{"formula": "ordered Na0.5Li0.5O", "sg": "P63/mmc, #194", "case": "(11-20) facet, 8.2 Å film", "xc": "HISS", "theoretical bandgap [eV]": 4.59}
{"formula": "RbSb2", "sg": "C2/m, #12", "case": "(110) facet, 4.0 Å film", "xc": "HSE", "remark": "doubtful: the k-mesh, or the interpolation on it, may be too coarse", "theoretical bandgap [eV]": 0.16}
{"formula": "MgAg2GeSe4", "sg": "I-4, #82", "xc": "GGA-PBEsol", "theoretical bandgap [eV]": 0.41}
{"formula": "AlGa3NPAs2", "sg": "Cm, #8", "xc": "HSE", "theoretical bandgap [eV]": 1.15}
{"formula": "TlInF3", "sg": "C2/m, #12", "case": "(110) facet, 12.5 Å film", "xc": "HSEsol", "theoretical bandgap [eV]": 3.39}
{"formula": "WB", "case": "(100)-oriented film, about 10 Å thick", "xc": "GGA-PBEsol", "theoretical bandgap [eV]": 0.00}
{"formula": "Ca2ZnO3", "sg": "Cmc21, #36", "case": "(100) facet, 11.2 Å film", "xc": "HSE", "theoretical bandgap [eV]": 3.15}
{"formula": "HgZn2S2Te", "sg": "Imm2, #44", "case": "(100) facet, 8.0 Å film", "xc": "r²SCAN", "theoretical bandgap [eV]": 1.90}
{"formula": "NaTaBr6", "sg": "C2/m", "case": "sheet, 2 layers", "xc": "HISS+SOC", "theoretical bandgap [eV]": 3.34}
{"formula": "MoNiP", "sg": "Pnma, #62", "case": "(010) facet, 10.9 Å film", "xc": "HSE", "theoretical bandgap [eV]": 0.00, "expt.": "bulk MoNiP (Fe2P type, P-62m): band gap 0 eV (a metal, no gap)"}
{"formula": "RbHgBr3", "sg": "C2/m, #12", "xc": "HSE12s", "theoretical bandgap [eV]": 3.54}
{"formula": "2H-WTe2", "sg": "P63/mmc", "xc": "rVV10", "theoretical bandgap [eV]": 0.80, "expt.": "WTe2 (1T'): band gap 0.06 eV (monolayer, film, epitaxial, approximate, spin-orbit gap, STS and ARPES)"}
{"formula": "PdHg", "sg": "P213", "case": "(001) surface, 10.4 Å film", "xc": "HSE", "theoretical bandgap [eV]": 0.00}
{"formula": "Y3Co2", "case": "(0001)-oriented film, about 12 Å thick", "xc": "MS-B86bl", "theoretical bandgap [eV]": 0.00}
{"formula": "TaAu", "case": "(101) film, about 12 Å thick ({111} on the underlying cubic axes), with V for the outermost Ta", "xc": "GGA-PBEsol", "theoretical bandgap [eV]": 0.00}
{"formula": "Ga2AlB2As5", "sg": "Cm, #8", "case": "(010) facet, 5.6 Å film", "xc": "GGA-PBEsol", "theoretical bandgap [eV]": 0.18}
{"formula": "TiCoNi2Al2", "sg": "Cmmm, #65", "case": "(010) facet, 12.4 Å film", "xc": "HSE", "theoretical bandgap [eV]": 0.00}
{"formula": "Ti2Pd2Ag", "case": "(100) film, about 15 Å thick (on the ordered crystal's own axes), with Ni for the outermost Pd", "xc": "PBEsol+DMFT", "theoretical bandgap [eV]": 0.00}
{"formula": "K2NiF6", "sg": "Fm-3m, #225", "xc": "DFT-LDA", "theoretical bandgap [eV]": 1.76}
{"formula": "SrMg2Ag", "case": "(001)-oriented film, about 13 Å thick", "xc": "MS-PBEl", "theoretical bandgap [eV]": 0.00}
{"formula": "ScZr4Ru5", "sg": "P4/mmm", "xc": "GGA-PBEsol", "theoretical bandgap [eV]": 0.00}
{"formula": "In3GaN2As2", "sg": "Cm, #8", "case": "(010) facet, 9.6 Å film", "xc": "EV93", "theoretical bandgap [eV]": 0.58}
{"formula": "Y2ZrAs3", "sg": "I4/mmm", "xc": "HSE", "theoretical bandgap [eV]": 0.00}
{"formula": "shcherbinaite (V2O5)", "case": "(100) facet, 5.3 Å film", "xc": "HISS", "theoretical bandgap [eV]": 4.70, "expt.": "bulk V2O5 (orthorhombic, Pmmn): optical gap 2.2 eV (single crystal, optical absorption edge)"}